First-principles data

Within DFT-r2SCAN, Mg2CuInS4 (I-42m, No. 121) is found to have a calculated band gap of 1.53 eV.
AgCd (P4/mmm, No. 123) was studied in HSE03+SOC, where its calculated band gap equals 0.00 eV. Experiment gives AgCd (Pm-3m) a band gap of 0 eV (metallic, no gap).
alpha-TiPt (+4.5% uniaxial strain along [001]) was studied in PBEsol+DMFT, where its calculated band gap equals 0.00 eV.
Within DFT-PBEsol, AgCdI3 (C2/m, No. 12) is found to have a calculated band gap of 1.59 eV.
Within ωB97X, Ga4TeS3 (P3m1, No. 156) (-2.25% biaxial strain in the (0001) plane, other dimensions held) is found to have a calculated band gap of 4.82 eV.
BaAg2Sn2 (I4/mmm) (+0.75% biaxial strain in the (100) plane) was studied in optB88-vdW, where its calculated band gap equals 0.00 eV.
SiGe (P-3m1) (+1.5% biaxial strain in the (0001) plane, other dimensions held) was studied in LDA (VWN), where its calculated band gap equals 0.00 eV. Experimentally, Si0.5Ge0.5 (alloy, amorphous) has an optical gap of 1.45 eV (film, hydrogenated a-Si,Ge:H, about 50 at.% Ge, glow discharge, Tauc plot).
Within DFT-HSE06, MnNiSi4 (P4/mmm, No. 123) is found to have a calculated band gap of 0.00 eV.
Within DFT-HSE06, Li3AlP2 (Ibam) is found to have a calculated band gap of 2.12 eV. In experiments on Li3AlP2 (orthorhombic, Cmce), the band gap is 2.75 eV (approximate value).
LaY2Cd (P4/mmm, No. 123) (on the lattice of LaY2In) was studied in DFT-HSE06, where its calculated band gap equals 0.00 eV.
Within DFT (LDA), VIrRhZn (Imm2, No. 44) is found to have a calculated band gap of 0.00 eV.
Rb3Ag2I5 (Immm, No. 71) was studied in DFT-HSE06, where its calculated band gap equals 3.17 eV.
MgCdO2 (R-3m) (-1% biaxial strain in the (0001) plane) was studied in DFT-HSE06, where its calculated band gap equals 2.97 eV.
Within vdW-DF-cx, NbZrTa2Si2 (Fmm2, No. 42) (on the lattice of HfZrTa2Si2) is found to have a calculated band gap of 0.00 eV.
Within DFT-HSE06, Mg4Te5O3 (R3) is found to have a calculated band gap of 0.79 eV.
Within DFT-HSE06, wurtzite aluminum phosphide (+2% biaxial strain in the (0001) plane) is found to have a calculated band gap of 2.57 eV. In the lab, unstrained AlP (F-43m) shows a band gap of 2.45 eV (300 K, indirect).